crystal, space group, case, theory, frequency of the lowest Γ-point optical mode (negative values denote imaginary frequencies) [1/cm]
AlIn3NSb3, Amm2, -, HSE06 hybrid DFT, 39.13
ordered PtSe0.5S0.5, Fmmm, "[100] axis strained by -2.25%, remaining dimensions unchanged", HSE06 hybrid DFT, 81.58